First-principles data

Q: What does r2SCAN, with the LDA for the positron give for V5Si3 (I4/mcm)?
A: The lifetime of delocalized positrons in the perfect lattice is 114 ps.

Q: What does r2SCAN, with the LDA for the positron give for Mg2TaN3 (Cmc21)?
A: The lifetime of delocalized positrons in the perfect lattice is 168 ps.

Q: What does r2SCAN, with the LDA for the positron give for Zr₃WN₆ (No. 36)?
A: The lifetime of delocalized positrons in the perfect lattice is 148 ps.

Task: estimate the r2SCAN, with the LDA for the positron result for dicobalt germanide (No. 62).
Answer: lifetime of delocalized positrons in the perfect lattice 97.9 ps

Q: What does r2SCAN, with the LDA for the positron give for dizirconium silicide (No. 140)?
A: The lifetime of delocalized positrons in the perfect lattice is 150 ps.

Task: estimate the r2SCAN, with the LDA for the positron result for Ti₄BeN₂ (No. 63) (vacancy: N).
Answer: lifetime of delocalized positrons in the perfect lattice 131 ps and fraction of the positron density within 2 Å of the N vacancy 10 %

Task: estimate the r2SCAN, with the LDA for the positron result for yttrium iridate (No. 227).
Answer: lifetime of delocalized positrons in the perfect lattice 146.6 ps

Task: estimate the r2SCAN, with the LDA for the positron result for CuScSe₂ (No. 12).
Answer: lifetime of delocalized positrons in the perfect lattice 229 ps